Computed values

rMS-RPBEl gives MoH3F3 [No. 160] (at p = 4 GPa) a hole mass (harmonic mean over directions) of 1.531 m_e.
GGA-PBEsol gives α-SrSiO3 [No. 15] (+1.2% [010] uniaxial strain) (remark: doubtful) a hole mass (harmonic mean over directions) of 4.109 m_e.
r2SCAN+D3(BJ) predicts that C7H5As [No. 7] (remark: doubtful) has a hole mass (harmonic mean over directions) of 1.702 m_e.
rev-vdW-DF2 predicts that PdZrHfS6 [No. 1] (-1% equibiaxial strain in (010)) (remark: doubtful) has a hole mass (harmonic mean over directions) of 1.486 m_e.
r²SCAN predicts that InCs2Sb [No. 11] (+1% [010] uniaxial strain) has a hole mass (harmonic mean over directions) of 1.268 m_e, an energy relative to the unstrained cell of 0.414 meV/atom and a uniaxial stress, positive in tension of 0.261 GPa.
HSE06 gives tetragonal perovskite SnSrO3 (-3% equibiaxial strain in (001)) (remark: doubtful) a hole mass (harmonic mean over directions) of 3.376 m_e.
GGA-PBEsol predicts that Mg2OS [No. 122] (remark: doubtful) has a hole mass (harmonic mean over directions) of 2.660 m_e.
LDA predicts that Li3SbO4 [I4/mmm] has a hole mass (harmonic mean over directions) of 1.193 m_e.
LDA gives Zr3Br2Cl4 [No. 156] a hole mass (harmonic mean over directions) of 0.633 m_e.
GGA-PBEsol gives Al2Zn3S5Se [No. 146] (+2% equibiaxial strain in (0001)) a hole mass (harmonic mean over directions) of 1.218 m_e, a median energy of the optical transitions of 5.986 eV, an energy relative to the unstrained cell of 4.403 meV/atom and a mean in-plane stress, positive in tension of 1.851 GPa.
AM05 predicts that TaLaMg2O6 [No. 148] (+1% [11-20] uniaxial strain) (remark: doubtful) has a hole mass (harmonic mean over directions) of 2.563 m_e.
AM05 gives Pb2AgCuS2F2 [P-4m2] a hole mass (harmonic mean over directions) of 0.780 m_e.